DFT results

| Formula | Symmetry | experimental value | Method | Remark | Result |
|---|---|---|---|---|---|
| Na₂CdSiSeTe₃ | No. 8 | - | PBEsol | doubtful | one-third of the trace of the high-frequency dielectric tensor 7.086; n_avg (long-wavelength limit, mean over directions) 2.662 |
| TiO2-II | Pbcn | TiO2 (anatase, I41/amd): refractive index = 2.54 (at 550 nm, mean over crystal directions); TiO2 (rutile, P42/mnm): electronic permittivity = 7.37 (weighted mean over directions) | BLYP+U | - | one-third of the trace of the high-frequency dielectric tensor 6.518; n_avg (long-wavelength limit, mean over directions) 2.553 |
| CsSrIrH₆ | No. 216 | - | AK13 | - | one-third of the trace of the high-frequency dielectric tensor 2.904; n_avg (long-wavelength limit, mean over directions) 1.704; birefringence Δn (ne − no) 0.000 |
| BAl₃P₃As | No. 6 | - | PBEsol | doubtful | one-third of the trace of the high-frequency dielectric tensor 9.724; n_avg (long-wavelength limit, mean over directions) 3.118 |